DFT results

We ran v2-sregTM on tetragonal Mg₈CuAuO₁₀ (space group P4/m) and found that its mean density of states in a window of roughly ±0.4 eV centred on EF is 0.296 states/eV per atom. When the (10-10) surface plane of hexagonal NpIrSn (space group P-62m) (12.6 Å thick) is calculated with PBEsol, the mean density of states in a window of roughly ±0.2 eV centred on EF is 2.473 states/eV per atom, the spin polarization near the Fermi level is 78.75 % and the maximum atom-resolved spin moment is 3.443 μ_B. When the (001) surface plane of monoclinic Pb₂RuBiO₆ (space group P2₁/c) (16.6 Å thick) is calculated with SevenNet-l3i5 (machine-learned potential) (remark: not the ground state), the specific surface energy is 0.46 J/m². When Sn_Cd⁰ in tetragonal CdSnBi₂ (space group I-42d) (32-atom supercell, referenced to the pure elements) is calculated with PET-MAD-S 1.6 (machine-learned potential), the defect formation energy is 0.29 eV. When the (110) surface plane of cubic Rb₂NaRuF₆ (space group Fm-3m) (12.0 Å thick) is calculated with r2SCAN+D3(BJ), the EA is 4.00 eV. We ran PET-OMat-S (machine-learned potential) on Cd_Zr in cubic Zr₄Co₇Ge₆ (space group Im-3m) (1 of 8 replaced) and found that its substitution energy is 2.72 eV. We ran r2SCAN+SOC on In_Zn in tetragonal Zr₂Cu₂Zn (space group P4/mbm) (1 of 6 replaced) (remark: doubtful: it includes the strain energy of another functional's geometry) and found that its substitution energy is -0.70 eV. When CrFe2GaC (space group P4/mmm) is calculated with HSE06, the mean density of states in a window of roughly ±0.4 eV centred on EF is 0.351 states/eV per atom, the spin polarization near the Fermi level is -18.79 % and the maximum atom-resolved spin moment is 2.548 μ_B. When Zr_Hf (site 2 of 2) in hexagonal Hf₄GaSnN₂ (space group P-6m2) (1 of 16 replaced) is calculated with rev-vdW-DF2 (remark: doubtful: it includes the strain energy of another functional's geometry), the substitution energy is -0.04 eV. We ran HSE06@PBE on cubic NaH (space group Fm-3m) and found that its calculated largest Eg near the Fermi energy is 4.867 eV and its calculated ε(lowest unoccupied) − ε(highest occupied) is 4.867 eV. We ran PBEsol on a neutral Al vacancy (site 1 of 2) in Al2TaNbO8 (space group Cm) (36-atom cell, from the pure elements) and found that its defect formation energy is 13.13 eV. When the (11-20) surface plane of rhombohedral RuTlF₆ (space group R-3m) (7.7 Å thick) is calculated with optPBE-vdW (remark: doubtful: it includes the strain energy of another functional's geometry), the specific surface energy is 0.20 J/m².